monoclinic Ni$_2$AgS$_4$ (P2/m, #10) was studied in MACE-MPA-0 (machine-learned potential), where its energy of formation equals -0.22 eV per atom. rhombohedral Sc$_4$Co$_2$NiZn (R$\bar{3}$m, #166) was studied in PBEsol, where its energy of formation equals -0.38 eV per atom. Within HSE06, Cs2K2CdAsP (R-3m) (R-3m order with 0% unlike pairs) is found to have an energy of formation of -0.41 eV per atom. Within r²SCAN, orthorhombic Mo$_2$RhAg$_5$ (Amm2, #38) is found to have an energy of formation of 0.59 eV per atom. rhombohedral Sr$_2$TaZrO$_6$ (R$\bar{3}$, #148) was studied in WC (remark: doubtful: it includes the strain energy of another functional's geometry), where its energy of formation equals -3.16 eV per atom. In2CoNiSb2 (R3m) was studied in RPA@r²SCAN, where its energy of formation equals -0.13 eV per atom. Within BEEF-vdW, Hf2SnSe6 (P-31m) is found to have an energy of formation of -0.95 eV per atom. Within BEEF-vdW, monoclinic Ga$_3$PAs$_2$ (C2/m, #12) (C2/m atomic arrangement with 50% mixed pairs) is found to have an energy of formation of 0.01 eV per atom. Within r²SCAN, monoclinic RuSe$_4$ (C2/m, #12) is found to have an energy of formation of -0.19 eV per atom. Sc₂PtAgAl₄ (Amm2) was studied in PBEsol, where its energy of formation equals -0.68 eV per atom. Within RPA@r²SCAN, tetragonal NiPdSi$_2$ (P4mm, #99) is found to have an energy of formation of -0.35 eV per atom. Within r²SCAN, monoclinic LuCuSSe (C2/m, #12) is found to have an energy of formation of -1.46 eV per atom.